DFT results

## a-InGaZnO (In:Ga:Zn = 2:1:3), O atom (bonded to 3 In and 1 Zn; 3.00 Å from the defect) at an O vacancy with one H 2.6 Å away (charge -1; as H on metal; the missing O was bonded to 3 In and 1 Zn; the metals nearest to the vacant site are In at 1.8 Å, Zn at 2.3 Å, In at 2.3 Å, In at 2.6 Å and Zn at 2.8 Å)
LAK on r2SCAN geometries results
remark: such values missed their lab check; a learned potential made the glass; it may ionize in a larger cell; metals trap two of the electrons, and in HSE06 such forms are almost never as stable as charge +1
¹⁷O QCC (C_Q): -2.48 MHz

## ZnEt2 adsorbed on AlN(0001), with three F for every four top Al atoms, coverage 1.00 per nm², intact
r2SCAN+rVV10 results
remark: not checked against measurements; the slab has an unscreened polarization field; at best metastable, as a reacted form is lower in r2SCAN+rVV10; a bond of the surface opens
adsorbate binding energy E_b (more negative = stronger binding): -2.56 eV

## gas-phase chlorination of molybdenocene dihydride by SiCl4 to Cp2Mo(H)Cl, with SiHCl3 as coproduct
PW6B95-D3(BJ)//ωB97X-D3(BJ) results
remark: not checked against measurements
activation enthalpy ΔH‡ at 298 K for the singlet pathway from isolated reactants: 121.4 kJ mol⁻¹

## cubic Y2O3 in Ia-3, N on O's site, charge +4, C1 symmetry, local vibrational mode: the 3rd highest of 3, mostly of atoms other than the defect's N
r2SCAN results
remark: its lab check passed, but had no case like this
harmonic vibrational wavenumber: 693 cm⁻¹
harmonic wavenumber after ¹⁴N → ¹⁵N isotopic substitution at the defect N atom: 692 cm⁻¹